DFT results

hafnium zirconium titanium nitride (HfZrTi3N5) (R3m), neutral H_i defect, 40-atom simulation cell, with respect to the elemental phases; DFT (PBEsol); formation energy: 1.62 eV
SrCuSF (P4/nmm), Se_F defect, 1 out of 8; SCAN+rVV10 (remark: doubtful); net spin moment of the cell: 0.915 μB; largest spin moment on one atom: 0.108 μB
Ag-Cu-Al compound AgCu2Al2 (P4/mbm); DFT (r2SCAN); lattice constant a: 7.146 Å; lattice constant c: 2.770 Å; density: 6.783 g/cm³; mean distance to the nearest neighbour: 2.542 Å; shortest distance between two atoms: 2.485 Å
ordered SnS1.5Se0.5 (P3m1), Al_Sn defect (next to 6 S), 1 out of 8; r2SCAN+rVV10 (remark: doubtful); net spin moment of the cell: 0.000 μB; largest spin moment on one atom: 0.000 μB
nickel silver tin antimonide (Ni3AgSn2Sb) (Cm), (010)-oriented surface, 10.3 Å thick film; DFT (PBEsol); work function: 4.60 eV
yttrium scandium antimonide (YScSb2), thin film exposing the (001) face, parent-cubic {110} orientation, thickness of about 8 Å, with replacement of the outermost antimony by arsenic; HSEsol; theoretical smallest direct gap: 0.915 eV
zirconium tin selenide (ZrSn2Se6) (R-3), free-standing 2D crystal, 1L; HSE06+D3; theoretical smallest direct gap: 1.381 eV
HfZr2Se3Te2S (Cm); rev-vdW-DF2; density of states within about 0.4 eV of the Fermi level: 0.227 states/eV per atom; energy of mixing from HfZr2Se3Te3 and HfZr2Se3S3 in the Cm structure: 9.889 meV/atom
cesium platinum oxide (Cs4PtO4) (I4/m), N_O defect, 1 out of 16; hybrid DFT (HSE06) (remark: doubtful: the cell isn't fully relaxed); density of states within about 0.4 eV of the Fermi level: 0.222 states/eV per atom
β-Pt2Si, Ni_Pt defect (11-fold site), 16.7% Ni doping; DFT (r2SCAN); density of states within about 0.4 eV of the Fermi level: 0.267 states/eV per atom
Hf6SiBi2 (P31m), neutral V_Bi defect, 27-site supercell; vdW-DF-C09; density of states within about 0.4 eV of the Fermi level: 0.615 states/eV per atom
hafnium niobium telluride (HfNbTe4) (P-3m1), neutral V_Nb defect, 24-site supercell; r2SCAN+D3(BJ); mean outward shift of the defect site's first shell of neighbours: -0.069 Å; largest shift of a host atom: 0.094 Å
titanium silicide (Ti10Si7) (P-31m); DFT (LDA); density of states within about 0.4 eV of the Fermi level: 0.752 states/eV per atom
Ca4Zn4As3PH4 (Cm); DFT (r2SCAN); density: 4.027 g/cm³; mean distance to the nearest neighbour: 2.065 Å; lattice constant a: 20.65 Å; lattice constant b: 4.090 Å; lattice constant c: 7.084 Å; β of the conventional cell: 110.1 °
RhSeSO8 (Cm); HSE06+D3(BJ); largest spin moment on one atom: 0.727 μB
Li2BaMg2Si2 (R-3m), Cd substituting for Li, 1 in 14; BLYP; density of states within about 0.4 eV of the Fermi level: 0.160 states/eV per atom
Sr3Ni3Ga4 (R3m), (11-20) surface, 10.3 Å film; hybrid DFT (HSE06) (remark: doubtful: it includes the strain energy of another functional's geometry); surface energy: 1.03 J/m²
Y3GaN (Pm-3m), neutral Ga vacancy, 40-atom cell, from the pure elements; DFT (r2SCAN); formation energy: 4.50 eV
cobalt nickel boride (CoNiB) (Fdd2), (010)-oriented surface, 9.2 Å thick film; r2SCAN-L; density of states within about 0.2 eV of the Fermi level: 0.944 states/eV per atom
Zn2Ge2P3Sb (C2); PET-OMat-S (machine-learned potential); shear modulus (Hill average): 40.53 GPa; Young's modulus (Hill average): 100.1 GPa; highest zone-centre vibration of the computed cell: 352.1 cm⁻¹; Poisson's ratio (Hill average): 0.234; longitudinal speed of sound in a polycrystal: 5.082 km/s; transverse speed of sound in a polycrystal: 2.993 km/s
niobium boride (NbB2) (P6_3/mmc); hybrid DFT (HSE06); formation energy: -0.74 eV per atom; vs experimental value: NbB2 (P6/mmm): formation enthalpy -60 kcal/mol (298 K)
strontium chromium nitride (Sr2CrN3) (P-1), (001)-oriented surface, 12.1 Å thick film; hybrid DFT (HSE06); surface energy: 0.88 J/m²
UNi2P2 (I4/mmm); DFT (LDA); density of states within about 0.4 eV of the Fermi level: 1.359 states/eV per atom; spin polarisation near the Fermi level: 33.59 %; largest spin moment on one atom: 1.083 μB
C38-type MnAlGe; hybrid DFT (HSE06); density of states within about 0.4 eV of the Fermi level: 0.293 states/eV per atom; spin polarisation near the Fermi level: -15.72 %; largest spin moment on one atom: 3.865 μB; vs experimental value: ordered moment 1.7 μB (Cu2Sb type, for Mn, M(I) site)